Pb2Zn2S3Te (Pm)
functional: SCAN+rVV10
m_h* (harmonic average over directions): 0.773 m0